{"formula": "VMn", "sg": "Pm-3m", "case": "(110) surface, 4.0 Å film", "xc": "DFT (LDA)", "remark": "doubtful", "surface energy [J/m²]": 3.40}
{"formula": "(110) W₄Mo surface", "sg": "C2/m", "case": "film 4.2 angstroms in thickness", "xc": "DFT (r2SCAN)", "remark": "doubtful: it includes the strain energy of another functional's geometry", "surface energy [J/m²]": 3.52}